1. SrCa7Mn5Ti3O22 [#1]: r2SCAN+U d_NN(Ti–O) 1.80 angstrom, d_NN(Mn–O) 1.88 angstrom, d_NN(Ca–O) 2.23 angstrom, d_NN(Sr–O) 2.43 angstrom
2. Mn6Ni16Si7 G-phase: r²SCAN d_NN(Ni–Si) 2.25 angstrom, d_NN(Mn–Ni) 2.62 angstrom
3. Hf2Pd9Cu [#123]: r²SCAN d_NN(Hf–Pd) 2.74 angstrom, d_NN(Pd–Cu) 2.75 angstrom, d_NN(Pd–Pd) 2.75 angstrom
4. AuSeO3 [#2]: r2SCAN+rVV10 d_NN(Se–O) 1.69 angstrom, d_NN(Au–O) 2.00 angstrom
5. PtCrO2 [#166]: r2SCAN+U d_NN(Cr–O) 1.97 angstrom, d_NN(Pt–O) 2.01 angstrom
6. NiCu2Al3 [#65]: r²SCAN d_NN(Ni–Al) 2.46 angstrom, d_NN(Cu–Cu) 2.49 angstrom
7. YPt2Si2 [#129]: r²SCAN d_NN(Pt–Si) 2.39 angstrom, d_NN(Y–Si) 3.18 angstrom
8. CsTl2ScF6 [P21/c]: r²SCAN d_NN(Sc–F) 2.02 angstrom, d_NN(Tl–F) 2.68 angstrom, d_NN(Cs–F) 2.90 angstrom
9. GaAmO3 [#194]: r²SCAN d_NN(Ga–O) 1.84 angstrom, d_NN(Am–O) 2.35 angstrom
10. CaPd4ZnSb2 [#166]: r²SCAN d_NN(Pd–Zn) 2.48 angstrom, d_NN(Pd–Sb) 2.61 angstrom, d_NN(Ca–Pd) 3.22 angstrom
11. YMg4S5 [#139]: r²SCAN d_NN(Mg–S) 2.57 angstrom, d_NN(Y–S) 2.65 angstrom
12. (SeCl3)(AsF6) [#14]: r2SCAN+rVV10 d_NN(As–F) 1.72 angstrom, d_NN(Se–Cl) 2.12 angstrom
13. Ti3Rh3Ga2 [#160]: r²SCAN d_NN(Rh–Ga) 2.61 angstrom, d_NN(Ti–Rh) 2.61 angstrom, d_NN(Ti–Ga) 2.67 angstrom
14. C18H26Cl2N2 [#2]: r2SCAN+rVV10 d_NN(H–N) 1.06 angstrom, d_NN(C–H) 1.08 angstrom, d_NN(C–N) 1.33 angstrom, d_NN(C–C) 1.38 angstrom, d_NN(H–Cl) 1.94 angstrom
15. Mg2Ni3Si [#166]: r²SCAN d_NN(Ni–Si) 2.32 angstrom, d_NN(Mg–Ni) 2.69 angstrom
16. BaRhInGe [#129]: r²SCAN d_NN(Rh–Ge) 2.45 angstrom, d_NN(In–In) 2.97 angstrom, d_NN(Ba–Ge) 3.41 angstrom